DFT results

MgZn3S4 (I-42m), (102) surface, ending in MgZn3S4 over MgZn3S4 / r2SCAN / shift of the outer S atoms toward the vacuum, relative to the slab midplane 0.12 Å / shift of the outer Mg atoms toward the vacuum, relative to the slab midplane -0.33 Å / shift of the outer Zn atoms toward the vacuum, relative to the slab midplane -0.44 Å
(301)-oriented Al<sub>8</sub>Si surface (I4/mmm, #139), terminated by Al<sub>8</sub>Si over Al<sub>8</sub>Si / r2SCAN / shift of the outer Al atoms toward the vacuum, relative to the slab midplane 0.08 Å / shift of the outer Si atoms toward the vacuum, relative to the slab midplane -0.02 Å
(0001)-oriented 6H-Ba<sub>3</sub>YRu<sub>2</sub>O<sub>9</sub> surface, terminated by a half layer of Y over 3 O / r2SCAN / shift of the outer Y atoms toward the vacuum, relative to the slab midplane -0.15 Å
(0001)-oriented Li<sub>2</sub>Pd surface (P6/mmm, #191), terminated by a half layer of Li over Pd / r2SCAN / shift of the outer Li atoms toward the vacuum, relative to the slab midplane -0.19 Å
(001)-oriented LaIrIn<sub>2</sub> surface (Cmcm, #63), terminated by In over LaIr / r2SCAN / shift of the outer In atoms toward the vacuum, relative to the slab midplane -0.12 Å
(021)-oriented Sr<sub>4</sub>RhTaO<sub>8</sub> surface (Cmmm, #65), terminated by a half layer of Rh over O / r2SCAN / shift of the outer Rh atoms toward the vacuum, relative to the slab midplane -0.68 Å
(110)-oriented Cs<sub>3</sub>InP<sub>2</sub> surface (P-1, #2), terminated by Cs over Cs and 2 Cs / r2SCAN+rVV10 / shift of the outer Cs atoms toward the vacuum, relative to the slab midplane -0.14 Å
La5Pt2 (C2/c), (110) surface, ending in La over LaPt / r2SCAN / shift of the outer La atoms toward the vacuum, relative to the slab midplane -0.38 Å
Sr2Ca3Ag2 (C2/m), (100) surface, ending in half a plane of Ca over Ca and SrAg / r2SCAN / shift of the outer Ca atoms toward the vacuum, relative to the slab midplane -0.22 Å
(001)-oriented Mn<sub>5</sub>GeB<sub>2</sub> surface (I4/mcm, #140), terminated by a half layer of Ge over 2 Mn / r2SCAN / shift of the outer Ge atoms toward the vacuum, relative to the slab midplane 0.10 Å
(110)-oriented CaMoSiO<sub>5</sub> surface (C2/c, #15), terminated by O over CaSiO / r2SCAN+U / shift of the outer O atoms toward the vacuum, relative to the slab midplane -0.37 Å
(10-11)-oriented CoAs<sub>2</sub>O<sub>6</sub> surface (P-31m, #162), terminated by O over O and As / r2SCAN+U / shift of the outer O atoms toward the vacuum, relative to the slab midplane -0.03 Å
(101)-oriented NaNb<sub>3</sub>O<sub>8</sub> surface (Ibam, #72), terminated by a half layer of O over O / r2SCAN / shift of the outer O atoms toward the vacuum, relative to the slab midplane -0.26 Å
(001)-oriented AgMgNiF<sub>6</sub> surface (C2/c, #15), terminated by a half layer of Ag over 3 F / r2SCAN+U / shift of the outer Ag atoms toward the vacuum, relative to the slab midplane -0.31 Å
Gd2Mo2C3 (C2/m), (100) surface, ending in half a plane of C over Gd / r2SCAN / shift of the outer C atoms toward the vacuum, relative to the slab midplane -0.29 Å
(111)-oriented CuPO<sub>3</sub>F surface (P-1, #2), terminated by OF over Cu / r2SCAN / shift of the outer O atoms toward the vacuum, relative to the slab midplane -0.18 Å / shift of the outer F atoms toward the vacuum, relative to the slab midplane 0.32 Å
Ba2Sb2O2Se3 (C2/m), (31-1) surface, ending in O over Se / r2SCAN+rVV10 / shift of the outer O atoms toward the vacuum, relative to the slab midplane -0.04 Å
(10-10)-oriented UPtAl surface (P-62m, #189), terminated by U over Pt / r2SCAN / shift of the outer U atoms toward the vacuum, relative to the slab midplane -0.15 Å
FePS (P21/c), (010) surface, ending in PS over 2 Fe / r2SCAN / shift of the outer S atoms toward the vacuum, relative to the slab midplane 0.04 Å / shift of the outer P atoms toward the vacuum, relative to the slab midplane -0.07 Å
(111)-oriented Hf<sub>3</sub>TaN surface (Pm-3m, #221), terminated by a half layer of N over Hf<sub>3</sub>Ta / r2SCAN / shift of the outer N atoms toward the vacuum, relative to the slab midplane -0.42 Å
SnS2O6F2 (P21/c), (001) surface, ending in O over F / r2SCAN+rVV10 / shift of the outer O atoms toward the vacuum, relative to the slab midplane -0.10 Å
(101)-oriented BaLa<sub>2</sub>FeS<sub>5</sub> surface (I4/mcm, #140), terminated by a half layer of S over La / r2SCAN / shift of the outer S atoms toward the vacuum, relative to the slab midplane -0.22 Å
(101)-oriented HfZr<sub>4</sub>C<sub>5</sub> surface (I4/mmm, #139), terminated by a half layer of C over Zr, C, Zr, C and Hf / r2SCAN / shift of the outer C atoms toward the vacuum, relative to the slab midplane -0.22 Å
K2PO3F (Pnma), (001) surface, ending in K over 2 O / r2SCAN / shift of the outer K atoms toward the vacuum, relative to the slab midplane -0.12 Å